the aqueous equilibrium [Mo(H2O)6]³⁺ + NH3 ⇌ [Mo(NH3)(H2O)5]³⁺ + H2O / PBE0-D3(BJ)/SMD//B3LYP-D4 with 12 explicit outer waters (remark: the same calculation in ωB97M-V/SMD missed its lab check; the method's mean absolute error on like measurements is 2.2 log units) / log K for binding at 25 °C: 8.4
formation of [SnCl(H2O)3]⁺ from [Sn(H2O)5]²⁺ and Cl⁻ in aqueous solution with release of 2 H2O / ωB97M-V/SMD//B3LYP-D4 with no outer waters (remark: this method missed its lab check; the method's mean absolute error on like measurements is 8.1 log units) / log K for binding at 25 °C: 13.0 / standard reaction Gibbs energy at 25 °C: -74.4 kJ mol⁻¹
[PtCl(H2O)3]+ + Cl- = [PtCl2(H2O)2] + H2O (aqueous) / ωB97M-V/SMD//B3LYP-D4 with 12 explicit outer waters plus a DLPNO-CCSD(T) correction found without them (remark: the same calculation in ωB97M-V/SMD missed its lab check; the method's mean absolute error on like measurements is 2.3 log units) / log K for binding at 25 °C: 5.5
the aqueous equilibrium [Co(CH2N5)(H2O)5]⁺ + CH2N5⁻ ⇌ [Co(CH2N5)2(H2O)4] + H2O, ligand, in any protonation state: 5-aminotetrazolate / r²SCAN-D4/SMD//B3LYP-D4 with 12 explicit outer waters (remark: the same calculation in ωB97M-V/SMD missed its lab check; the method's mean absolute error on like measurements is 1.9 log units) / log K for binding at 25 °C: -0.4
aqueous-phase conversion of [Y(H2O)8]³⁺ to [Y(C5H7O2)(H2O)6]²⁺ by uptake of C5H7O2⁻ and loss of 2 H2O, ligand, in any protonation state: acetylacetonate / r²SCAN-D4/SMD//B3LYP-D4 with no outer waters (remark: the same calculation in ωB97M-V/SMD missed its lab check; the method's mean absolute error on like measurements is 8.8 log units) / log K for binding at 25 °C: 14.9
the aqueous equilibrium [Y(H2O)8]³⁺ + HO2⁻ ⇌ [Y(HO2)(H2O)6]²⁺ + 2 H2O, ligand, in any protonation state: peroxide / ωB97M-V/SMD//B3LYP-D4 with 12 explicit outer waters (remark: this method missed its lab check; the method's mean absolute error on like measurements is 1.8 log units) / log K for binding at 25 °C: 4.9 / standard reaction Gibbs energy at 25 °C: -27.9 kJ mol⁻¹
complexation equilibrium [Ni(H2O)6]²⁺ + CO3²⁻ ⇌ [Ni(CO3)(H2O)4] + 2 H2O in water, ligand, in any protonation state: carbonate / PBE0-D3(BJ)/SMD//B3LYP-D4 with 12 explicit outer waters (remark: the same calculation in ωB97M-V/SMD missed its lab check; the method's mean absolute error on like measurements is 2.2 log units) / log K for binding at 25 °C: 10.1
aqueous equilibrium [Fe(CN)4(H2O)2]⁻ + CN⁻ ⇌ [Fe(CN)5(H2O)]²⁻ + H2O, ligand, in any protonation state: cyanide / ωB97M-V/SMD//B3LYP-D4 with no outer waters (remark: this method missed its lab check; the method's mean absolute error on like measurements is 8.1 log units) / log K for binding at 25 °C: 13.8 / standard reaction Gibbs energy at 25 °C: -79.0 kJ mol⁻¹